Calculated properties

We ran r2SCAN on W self-diffusion along the Σ7 (321)[-111] symmetric tilt grain boundary in bcc W (remark: this method missed its lab check) and found that its formation energy of the W vacancy is 2.23 eV and its formation energy of the W self-interstitial is 2.33 eV.